Compound	Space group	System	Method	Remark	Result	experimental value
CsRbNa2H4O4	No. 8	-	GGA-PBE	-	bulk modulus B0 10 GPa	-
Nb2Mo3(110)	No. 139	d_slab = 9.0 Å	GGA-PBEsol	-	surface formation energy 2.87 J m-2	-
ilmenite-type LiNbO3	R-3	(10-11) surface, 8.7 Å film	rev-vdW-DF2	doubtful: it includes the strain energy of another functional's geometry	surface formation energy 0.94 J m-2	-
LuAlO3	No. 167	-	GGA-PBE	-	mean atomic volume 10.2 Å³/atom	-
Ge5SiN8	I-4	Sb substituting for Ge (site 1 of 2), 1 in 10	MACE-MPA-0 (machine-learned potential)	-	energy of substitution 2.14 eV	-
Na3Bi(110)	No. 225	d_slab = 8.1 Å	r²SCAN	-	work function Φ 3.64 eV	-
Rh	-	neutral interstitial H atom, 27-atom simulation cell, with respect to the elemental phases	GGA-PBEsol	-	E_form 0.07 eV	-
4H-Cu(0001)	-	d_slab = 14.7 Å	MS2	-	work function Φ 4.87 eV	Cu (Fm-3m): work function = 4.7 eV (photoelectric)
CdS	P-3m1	Zn substituting for Cd, 1 in 18	SevenNet-0 (machine-learned potential)	-	energy of substitution 0.17 eV	-
ordered Sn0.75Si0.25S2	No. 5	-	r2SCAN+rVV10	-	electron effective mass m* 0.44 m_e	-
BiSbSeTe2	No. 160	nanosheet, 3L	r2SCAN+D3(BJ)	-	computed lowest direct bandgap 0.310 eV	-
GaScAl2B2N6	No. 8	-	PET-OMAD-S (machine-learned potential)	-	maximum phonon frequency at Γ (simulation cell) 1324 cm-1	-